First-principles data

formula, functional, remark, result
single Zn atom on freestanding GaS monolayer with one S vacancy in the top S layer, HSE06+rVV10 on r2SCAN+rVV10 geometries, not checked against measurements; a trap on the path costs more to leave, "through-layer migration barrier for an atom landing on the upper face, relative to its landing site 1.56 eV; bottom-to-top penetration barrier (Eb) from the as-landed adsorbed state 1.42 eV"
one Sc atom on a freestanding ML h-BN membrane with a double-vacancy (DV) defect, HSE06+rVV10 on r2SCAN+rVV10 geometries, not checked against measurements; leaving the opening costs more, "permeation barrier across the sheet, referenced to the landing site 0.87 eV"
one Zn atom on free-standing monolayer 1T-SnS2 with one S vacancy in the upper face, rev-vdW-DF2 on r2SCAN+rVV10 geometries, "not checked against measurements; may not be converged; a trap on the path costs more to leave; from below, a trap on the path costs more to leave", "through-layer migration barrier for an atom landing on the upper face, relative to its landing site 0.55 eV; bottom-to-top penetration barrier (Eb) from the as-landed adsorbed state 0.95 eV"
"single Mn atom on unsupported single-vacancy (SV) graphene, one C removed and the 3 vacancy-edge atoms exchanged for N", rev-vdW-DF2 on r2SCAN+rVV10 geometries, not checked against measurements; assumes that the spin changes freely; leaving the opening costs more, "permeation barrier across the sheet, referenced to the landing site 1.78 eV"
one Hf atom on free-standing monolayer h-BN with a single B vacancy, rev-vdW-DF2 on r2SCAN+rVV10 geometries, not checked against measurements; leaving the opening costs more, "permeation barrier across the sheet, referenced to the landing site 2.12 eV"
isolated Mg atom on suspended pristine bilayer SiO2 (hexagonal), RPBE on r2SCAN+rVV10 geometries, not checked against measurements, "permeation barrier across the sheet, referenced to the landing site 1.79 eV"
one Fe atom on free-standing monolayer 1H-MoS2 with Nb in place of one Mo, RPBE on r2SCAN+rVV10 geometries, not checked against measurements; the path crosses beside the opening, "permeation barrier across the sheet, referenced to the landing site 2.73 eV"
one Co atom on a freestanding ML h-BN membrane with a double-vacancy (DV) defect, rev-vdW-DF2 on r2SCAN+rVV10 geometries, not checked against measurements; leaving the opening costs more, "permeation barrier across the sheet, referenced to the landing site 0.24 eV"
one Mg atom on free-standing pristine monolayer 1H-MoTe2, RPBE on r2SCAN+rVV10 geometries, not checked against measurements, "permeation barrier across the sheet, referenced to the landing site 2.40 eV"
one B atom on free-standing monolayer h-BN with a divacancy, rev-vdW-DF2 on r2SCAN+rVV10 geometries, "r2SCAN+rVV10 missed the one such barrier measured; only between two bound sites, not for getting free; leaving the opening costs more; changing places with one of the sheet's atoms may be far easier; partly strain, at r2SCAN+rVV10's lattice constant", activation energy for crossing the sheet from the site where it lands 0.00 eV
"one Na atom on free-standing monolayer 1T-TiS2 with two S vacancies, one in each face and as close as they can be", rev-vdW-DF2 on r2SCAN+rVV10 geometries, not checked against measurements; the empty opening is metastable; assumes that the spin changes freely, "permeation barrier across the sheet, referenced to the landing site 1.95 eV"
one Pt atom on free-standing monolayer 1H-MoTe2 with one Te vacancy in the upper face, RPBE on r2SCAN+rVV10 geometries, "not checked against measurements; from below, a trap on the path costs more to leave", "through-layer migration barrier for an atom landing on the upper face, relative to its landing site 3.14 eV; bottom-to-top penetration barrier (Eb) from the as-landed adsorbed state 0.64 eV"
one F atom on free-standing monolayer h-BN with a four-atom hole (one N and its three neighbours) whose 6 rim atoms are replaced by O, r2SCAN+rVV10, r2SCAN+rVV10 missed the one such barrier measured, activation energy for crossing the sheet from the site where it lands 1.70 eV; energy at the permeation saddle point (free-atom limit taken as zero) -0.13 eV; energy relative to ½ F2 (at the transition state for passing through) 0.72 eV; energy relative to an adatom on the pristine sheet (at the transition state for passing through) 1.50 eV
"one Pd atom on free-standing monolayer h-BN with a single B vacancy, at 6% biaxial tension", rev-vdW-DF2 on r2SCAN+rVV10 geometries, not checked against measurements; leaving the opening costs more, "permeation barrier across the sheet, referenced to the landing site 0.60 eV"
one Ti atom on a freestanding ML h-BN membrane with a double-vacancy (DV) defect, HSE06+rVV10 on r2SCAN+rVV10 geometries, not checked against measurements; leaving the opening costs more, "permeation barrier across the sheet, referenced to the landing site 0.64 eV"
"lone Re atom on a free-standing graphene membrane with a divacancy, 4 of its perimeter carbon atoms being replaced by N", HSE06+rVV10 on r2SCAN+rVV10 geometries, not checked against measurements; leaving the opening costs more; this method shows no barrier at that structure, "permeation barrier across the sheet, referenced to the landing site -0.01 eV"